Al1 Sc3 [P6_3/mmc, no. 194]; r²SCAN; width of the energy window where the principal components of Re ε differ in sign: 0.00 eV; CIE 1976 a,b chroma: 7; lightness index L*: 76; a* (CIE 1976 L*a*b*): 5; yellowness (b*): 5; minimum plasma energy over polarizations: 2.64 eV
Cs1 Pd2 Sb1 [P6_3/mmc, no. 194]; r2SCAN+rVV10; width of the energy window where the principal components of Re ε differ in sign: 1.33 eV; CIE 1976 a,b chroma: 6; lightness index L*: 71; a* (CIE 1976 L*a*b*): -2; yellowness (b*): 6; minimum plasma energy over polarizations: 0.42 eV